At the r2SCAN level, an O atom (bonded to 2 In, 1 Ga and 1 Zn; 3.09 Å from the defect) at an O vacancy holding one H (charge -1; as H on metal; the missing O was bonded to 2 In and 1 Ga; nearest metals In at 1.6 Å, In at 2.0 Å, In at 2.9 Å, In at 3.5 Å and Ga at 3.5 Å) in low-density a-InGaZnO₄ (ρ = 5.24 g/cm³) (remark: not checked against measurements; a learned potential made the glass; metals trap two of the electrons, and in HSE06 such forms are almost never as stable as charge +1; without the cell's charged background, about 0.2 eV higher per unit of positive charge; with the core hole its sign may differ) shows an initial-state O 1s binding energy relative to the average for oxygen in the defect-free film of 0.31 eV and a defect-induced initial-state shift in the O 1s binding energy of the same atom of -0.17 eV.